First-principles data

DFT (r2SCAN) gives an O atom (bonded to 2 In and 1 Zn; 3.97 Å from the defect) at an O vacancy (charge +2; the missing O was bonded to 2 In and 1 Zn; nearest metals Zn at 2.0 Å, In at 2.0 Å, In at 2.6 Å, Ga at 3.1 Å and Ga at 3.2 Å) in InGaZnO4 quenched into the amorphous state at 270 K ps⁻¹ (remark: not checked against measurements; a learned potential made the glass; without the cell's charged background, about 0.2 eV higher per unit of positive charge; with the core hole its sign may differ) an O 1s binding energy shift in the initial-state approximation, relative to the O mean in the pristine film of -0.42 eV and a defect-induced initial-state shift in the O 1s binding energy of the same atom of 0.00 eV.